First-principles data

Q: What does rVV10 give for W2Nb2SeS3Te4 (P3m1, No. 156)?
A: The density ρ is 7.260 g cm⁻³, the average nearest-neighbor distance is 2.610 Å, the a is 3.491 Å, the unit-cell parameter c is 26.85 Å, the mean separation ⟨d⟩ between sulfur and its 3 closest neighbors is 2.483 Å and the mean separation ⟨d⟩ between selenium and its 3 closest neighbors is 2.611 Å.

Task: estimate the DFT (PBEsol) result for LaEuP2O8 (I-4m2, No. 119).
Answer: density ρ 5.069 g cm⁻³, average nearest-neighbor distance 1.695 Å, a 7.119 Å, unit-cell parameter c 6.215 Å and mean separation ⟨d⟩ between phosphorus and its 4 closest neighbors 1.551 Å

Task: estimate the DFT (PBE) result for Mg14SiGeN12 (I222).
Answer: density ρ 3.058 g cm⁻³, average nearest-neighbor distance 2.005 Å, a 5.506 Å, lattice constant b 10.37 Å, unit-cell parameter c 11.59 Å and mean separation ⟨d⟩ between silicon and its 4 closest neighbors 1.770 Å

Q: What does DFT (PBEsol) give for Ba2Sr2Mg2P3Cl3 (Cm, No. 8)?
A: The density ρ is 3.270 g cm⁻³, the average nearest-neighbor distance is 2.709 Å, the a is 18.20 Å, the lattice constant b is 4.281 Å, the unit-cell parameter c is 9.380 Å and the interaxial angle β in the conventional cell is 104.2 deg.

Task: estimate the rev-vdW-DF2 result for W3MoS5Te3 (Pm).
Answer: density ρ 7.799 g cm⁻³, average nearest-neighbor distance 2.489 Å, a 5.659 Å, lattice constant b 3.301 Å, unit-cell parameter c 13.58 Å and interaxial angle β in the conventional cell 92.44 deg

Task: estimate the r2SCAN meta-GGA result for AlGa3P4 (P-43m, No. 215).
Answer: density ρ 3.674 g cm⁻³, average nearest-neighbor distance 2.363 Å, a 5.460 Å, mean separation ⟨d⟩ between aluminum and its 4 closest neighbors 2.363 Å and mean separation ⟨d⟩ between gallium and its 4 closest neighbors 2.365 Å

Task: estimate the DFT (PBEsol) result for AlIn3N4 (Pm-3m).
Answer: density ρ 7.587 g cm⁻³, average nearest-neighbor distance 2.270 Å, a 4.540 Å, mean separation ⟨d⟩ between aluminum and its 6 closest neighbors 2.270 Å and mean separation ⟨d⟩ between indium and its 6 closest neighbors 2.270 Å

Task: estimate the DFT (PBE) result for Ba3ZrTiSnO9 (Amm2).
Answer: density ρ 6.330 g cm⁻³, average nearest-neighbor distance 2.204 Å, a 4.163 Å, lattice constant b 5.846 Å, unit-cell parameter c 17.54 Å and mean separation ⟨d⟩ between titanium and its 6 closest neighbors 2.025 Å